Computed values

Q: What does DD-PBE0 on HSE06 geometries give for Fe on the Zr site (Fe_{Zr}) in baddeleyite (zirconium dioxide) (charge -1, spin 5/2, about C1 symmetry, nucleus: Zr with 7 O at 2.03 to 2.31 Å, 3.83 Å from the atom with the most spin) (remark: hardly checked against measurements for such a metal; the isotropic part is numerically unsure by about 3 MHz; the isotropic part lacks core polarization)?
A: The isotropic ⁹¹Zr hyperfine coupling a is -3.58 MHz.

Task: estimate the PBEsol on HSE06 geometries result for a N interstitial (Nᵢ) in ordered Hf₀.₅Zr₀.₅O₂ (Pc, no. 7) (polar orthorhombic phase, Hf and Zr in alternate (001) planes, charge 0, spin 1/2, about C1 symmetry, nucleus: Zr with 7 O at 2.03 to 2.27 Å, 4.58 Å from the atom with the most spin) (remark: the isotropic part is numerically unsure by about 3 MHz; the isotropic part lacks core polarization).
Answer: isotropic ⁹¹Zr hyperfine coupling a -7.11 MHz